Calculated properties

1. F6PdRu (R-3): DFT-PBEsol elastic constant C44 38.00 GPa, Poisson's ratio (Hill average) 0.246, longitudinal speed of sound in a polycrystal 3.568 km/s, transverse speed of sound in a polycrystal 2.071 km/s, elastic Debye temperature 292.4 K
2. MgHfIrAl (F-43m): DFT-PBEsol elastic constant C44 113.1 GPa, Poisson's ratio (Hill average) 0.310, longitudinal speed of sound in a polycrystal 4.781 km/s, transverse speed of sound in a polycrystal 2.510 km/s, elastic Debye temperature 331.1 K
3. AlO6Sb2Sc (R3m): DFT-PBEsol elastic constant C44 23.59 GPa, highest zone-centre vibration of the computed cell 744.8 cm⁻¹, energy of mixing from SbAlO3 and SbScO3 in the R3m structure 11.59 meV/atom, Poisson's ratio (Hill average) 0.316, longitudinal speed of sound in a polycrystal 5.374 km/s, transverse speed of sound in a polycrystal 2.785 km/s
4. Heusler Co2FeSn: DFT-HSE06 elastic constant C44 106.1 GPa, largest spin moment on one atom 3.361 μB, Poisson's ratio (Hill average) 0.268, longitudinal speed of sound in a polycrystal 5.443 km/s, transverse speed of sound in a polycrystal 3.063 km/s, elastic Debye temperature 427.2 K
5. AuLaYZn (F-43m): SOGGA elastic constant C44 30.37 GPa, Poisson's ratio (Hill average) 0.346, longitudinal speed of sound in a polycrystal 3.493 km/s, transverse speed of sound in a polycrystal 1.693 km/s, elastic Debye temperature 197.2 K
6. LaLu2NO2 (P-3m1): MACE-MPA-0 (machine-learned potential) elastic constant C44 89.19 GPa, Poisson's ratio (Hill average) 0.246, longitudinal speed of sound in a polycrystal 5.106 km/s, transverse speed of sound in a polycrystal 2.963 km/s, elastic Debye temperature 403.9 K
7. Ge3N8Si2Sn (R-3m): PET-OMat-S (machine-learned potential) elastic constant C44 153.5 GPa, Poisson's ratio (Hill average) 0.198, Vickers hardness (empirical estimate) 25.48 GPa, longitudinal speed of sound in a polycrystal 8.720 km/s, transverse speed of sound in a polycrystal 5.351 km/s, elastic Debye temperature 811.8 K
8. In3GaSb4 (R3m): PET-OMat-S (machine-learned potential) elastic constant C44 15.90 GPa, Poisson's ratio (Hill average) 0.296, Vickers hardness (empirical estimate) 2.732 GPa, longitudinal speed of sound in a polycrystal 3.418 km/s, transverse speed of sound in a polycrystal 1.839 km/s, elastic Debye temperature 186.9 K
9. As3In5P2 (I-4m2): PET-OMat-S (machine-learned potential) elastic constant C44 36.70 GPa, Poisson's ratio (Hill average) 0.273, Vickers hardness (empirical estimate) 4.191 GPa, longitudinal speed of sound in a polycrystal 4.197 km/s, transverse speed of sound in a polycrystal 2.346 km/s, elastic Debye temperature 255.0 K
10. Hg2Mg2Sr (I4/mmm): MACE-MPA-0 (machine-learned potential) elastic constant C44 19.04 GPa, Poisson's ratio (Hill average) 0.383
11. CaGaLaPd (F-43m): DFT-PBEsol elastic constant C44 27.04 GPa, Poisson's ratio (Hill average) 0.362, longitudinal speed of sound in a polycrystal 3.707 km/s, transverse speed of sound in a polycrystal 1.724 km/s, elastic Debye temperature 201.8 K
12. BaB2SiO6 (R-3): PET-MAD-S 1.6 (machine-learned potential) elastic constant C44 32.72 GPa, Poisson's ratio (Hill average) 0.308, longitudinal speed of sound in a polycrystal 6.888 km/s, transverse speed of sound in a polycrystal 3.628 km/s, elastic Debye temperature 542.6 K
13. Cu4P2Sr (R-3m): PET-OMat-S (machine-learned potential) elastic constant C44 31.50 GPa, Poisson's ratio (Hill average) 0.340, longitudinal speed of sound in a polycrystal 4.683 km/s, transverse speed of sound in a polycrystal 2.307 km/s, elastic Debye temperature 307.2 K
14. CsHgO2Rb (I4mm): SevenNet-l3i5+D3(BJ) (machine-learned potential) elastic constant C44 7.74 GPa, Poisson's ratio (Hill average) 0.318, longitudinal speed of sound in a polycrystal 2.586 km/s, transverse speed of sound in a polycrystal 1.335 km/s, elastic Debye temperature 148.8 K
15. Au2In2SbSn (P-4m2): MACE-MPA-0 (machine-learned potential) elastic constant C44 3.65 GPa, Poisson's ratio (Hill average) 0.432, longitudinal speed of sound in a polycrystal 2.780 km/s, transverse speed of sound in a polycrystal 0.961 km/s, elastic Debye temperature 110.1 K
16. Hg5Mg2Te7 (R3m): PET-OMat-S (machine-learned potential) elastic constant C44 12.16 GPa, Poisson's ratio (Hill average) 0.312, longitudinal speed of sound in a polycrystal 2.861 km/s, transverse speed of sound in a polycrystal 1.496 km/s, elastic Debye temperature 150.4 K